We ran v2-sregTM on CaMnAsH (P4/nmm) (under an applied pressure of 5 GPa) and found that its DOS within ~0.2 eV of EF is 0.350 states/eV per atom, its spin polarization near EF is -25.29 % and its highest spin magnetic moment among all atomic sites is 1.892 μ_B.

We ran DFT-PBEsol on ordered In0.5Al0.5BP2 (P3m1) (under biaxial strain of -4.5% in the (0001) plane) and found that its DOS within ~0.2 eV of EF is 0.337 states/eV per atom, its elastic strain energy is 39.52 meV atom⁻¹ and its average in-plane stress (tensile positive) is -7.147 GPa.

When AuIn8 (I4/mmm) is calculated with DFT-r2SCAN, the DOS within ~0.2 eV of EF is 0.421 states/eV per atom.

We ran optB88-vdW on V2Ru3Ir3 (R-3m) (applied [0001]–[11-20] shear of +5.4%) and found that its DOS within ~0.2 eV of EF is 0.827 states/eV per atom, its elastic strain energy is 17.88 meV atom⁻¹ and its shear stress is 7.755 GPa.

When W2Co2NiRh (C2) (under biaxial strain of -1.6% in the (001) plane) is calculated with DFT-r2SCAN, the DOS within ~0.2 eV of EF is 0.947 states/eV per atom and the average in-plane stress (tensile positive) is -9.829 GPa.

We ran DFT-r2SCAN on Co2Cu4AgTi (Pmm2) and found that its DOS within ~0.2 eV of EF is 0.592 states/eV per atom, its spin polarization near EF is -27.31 % and its highest spin magnetic moment among all atomic sites is 1.726 μ_B.

We ran DFT-PBEsol on Mg3HfAu4 (P4/mmm) and found that its DOS within ~0.2 eV of EF is 0.472 states/eV per atom, its modulus of rigidity (Hill average) is 25.05 GPa, its isotropic Young's modulus in the Voigt–Reuss–Hill (VRH) scheme is 69.34 GPa, its single-crystal elastic constant C11 is 104.5 GPa, its single-crystal elastic constant C12 is 99.68 GPa and its single-crystal elastic constant C13 is 90.45 GPa.

When NbPt3 (Pmmn) (-1% biaxial strain in the (100) plane) is calculated with TM, the DOS within ~0.2 eV of EF is 0.600 states/eV per atom.